{"compound": "amorphous InGaZnO4 of low density (5.24 g/cm³)", "system": "Ga atom (bonded to 4 O; 3.83 Å from the defect) at an O vacancy holding one H (charge -1; as H on metal; the missing O was bonded to 1 In, 1 Ga and 1 Zn; nearest metals Ga at 1.8 Å, Zn at 2.1 Å, In at 2.3 Å, Zn at 2.9 Å and Zn at 3.2 Å)", "method": "r2SCAN meta-GGA", "remark": "not checked against measurements; a learned potential made the glass; it may ionize in a larger cell; metals trap two of the electrons, and in HSE06 such forms are almost never as stable as charge +1; without the cell's charged background, about 0.2 eV higher per unit of positive charge; with the core hole its sign may differ", "Ga 1s BE shift (initial state only) vs. mean Ga BE of the defect-free film [eV]": -0.06, "Ga 1s binding energy shift without final-state effects, relative to the same atom in the absence of the defect [eV]": 0.10}